Calculated properties

formula, symmetry, case, functional, remark, result, measured
SiO2, -, "Ge migration by the interstitial mechanism, α-quartz, charge +2", CCSD(T) embedded in RPA+, this method missed its lab check, E_mig for diffusion along [0 0 1] 0.15 eV, -
MoS2, -, "H migration by the interstitial mechanism, bulk 2H, charge -1", RPA+ on r2SCAN's orbitals, "r2SCAN's gap at that k-point is only 0.48 eV in one structure, and the RPA is unsure at small gaps; this method missed its lab check", E_m in the (0 0 1) plane 0.39 eV, -
tetragonal BiCuOTe, P4/nmm, "Cu hopping between interstitial positions, ion charge: 1, path: the easiest", HSE06 on a learned potential's paths, -, migration energy barrier 0.07 eV, -
cubic calcium fluoride CaF₂, Fm3̄m, "O hopping between interstitial positions, fluorite-type, neutral charge state", r2SCAN, -, three-dimensional migration energy 0.35 eV, -
gallium oxide Ga₂O₃, -, "V_Ga migration, β-phase, 3- charge state", RPA+ on r2SCAN's orbitals, not checked against measurements, energy barrier of the second-shortest elementary jump (3.11 Å) 2.44 eV, -
ordered Hf₀.₅Zr₀.₅O₂, -, "Ag hopping between interstitial positions, ordered ferroelectric, 1+ charge state", HSE06, this method missed its lab check, E_mig for diffusion along [1 0 0] 1.22 eV, -
Al, -, diffusion of Al-site Zr via Al vacancies, r2SCAN, -, three-dimensional migration energy 1.33 eV; energy of the highest-lying transition state in which the impurity atom moves 1.33 eV; diffusivity activation energy E_A 1.95 eV; vacancy formation energy 0.79 eV; solute–vacancy binding energy E_b (E_b > 0 for attraction) 0.16 eV, Al (Fm-3m): activation energy of diffusion 242 kJ/mol (for Zr)
trigonal lanthanum oxide La₂O₃, P3̄m1, "P hopping between interstitial positions, hexagonal, 5+ charge state", r2SCAN, "The lowest form's or the saddle's largest moves, in the smaller cell and then in HSE06, add up to over 0.8 Å, so HSE06's value is less sure", E_m in the (0 0 1) plane 2.63 eV; 3D migration energy E_m (upper bound) 3.74 eV, -
hexagonal BN, P6₃/mmc, "Ta hopping between interstitial positions, hexagonal, 2+ charge state, unpaired electrons: 3", r2SCAN, -, E_m in the (0 0 1) plane 1.61 eV, -
chalcopyrite AgAlSe2, I-42d, "Ag migration by the vacancy mechanism, charge: 1, path: the easiest", r2SCAN on a learned potential's paths, -, migration energy barrier 0.37 eV, -
CSi, -, "Co hopping between interstitial positions, 4H, neutral charge state, unpaired electrons: 1", HSE06, this method missed its lab check, E_m in the (0 0 1) plane 1.77 eV, -
InP, -, "Ta migration by the interstitial mechanism, zinc-blende, charge +4, unpaired electrons: 1", RPA+ on r2SCAN's orbitals, "r2SCAN's gap at that k-point is only 0.37 eV in one structure, and the RPA is unsure at small gaps", three-dimensional diffusion barrier 1.91 eV, -
TiO2, I41/amd, "Sb migration by the interstitial mechanism, anatase, charge +5", HSE06, "In r2SCAN a form with the displaced host atom further from the guest, or the host further rearranged, lies up to 0.4 eV below the lowest compact form", three-dimensional migration energy 2.27 eV, -
cubic AsB, F4̄3m, "Cr hopping between interstitial positions, zinc-blende, neutral charge state", r2SCAN, "At the highest saddle the closed shell isn't the lowest electronic state; If the spin changes on the way, to 4 unpaired electrons, the barrier in r2SCAN could be as low as 1.86 eV; If the spin changes on the way, to 4 unpaired electrons, the barrier in HSE06 could be as low as 1.51 eV; If the spin changes on the way, to 2 unpaired electrons, the barrier in r2SCAN in the smaller cell could be as low as 2.58 eV", three-dimensional migration energy 3.48 eV, -
orthorhombic InS₃Sb, Pnma, "In hopping between interstitial positions, ion charge: 3, path: the easiest", r2SCAN+rVV10 on a learned potential's paths, -, migration energy barrier 0.40 eV, -
gallium arsenide GaAs, -, "diffusion of Ga-site B via Ga vacancies, 3- charge state", HSE06, this method missed its lab check, three-dimensional diffusion barrier 3.13 eV, -
Al2O3, C2/m, "C migration by the vacancy mechanism, θ-phase, on O's site, paired with a vacancy of O, charge 0", HSE06, "r2SCAN's barrier changed by +0.39 eV from the smaller supercell to the larger, so it may not be converged in the cell's size", migration barrier height along [0 1 0] 3.32 eV, -
Cu2ZrIn, Fm-3m, "Cu migration by the interstitial mechanism, path: the easiest", r2SCAN on a learned potential's paths, -, migration energy barrier 0.04 eV, -
monoclinic beryllium arsenide BeAs₂, C2/c, "V_Be migration, path: the easiest", HSE06 on a learned potential's paths, -, migration energy barrier 1.79 eV, -
Si, -, "Mg migration by the interstitial mechanism, diamond-cubic, charge +2", RPA+ on HSE06's orbitals, -, three-dimensional diffusion barrier 1.06 eV, -
cadmium telluride CdTe, -, "Zn hopping between interstitial positions, 2+ charge state", RPA+ on r2SCAN's orbitals, this method missed its lab check, three-dimensional diffusion barrier 0.76 eV, -
monoclinic nickel cobalt selenide NiCo₃Se₈, C2/m, "V_Se migration, path: the easiest", r2SCAN+rVV10 on a learned potential's paths, -, migration energy barrier 1.43 eV, -
rhombohedral BCrO₃, R3̄c, "V_Cr migration, ion charge: 3, path: the easiest", r2SCAN+U on a learned potential's paths, -, migration energy barrier 3.67 eV, -
SnO2, -, "Cl migration by the interstitial mechanism, rutile, charge +1", HSE06, this method missed its lab check, E_mig for diffusion along [0 0 1] 0.75 eV, -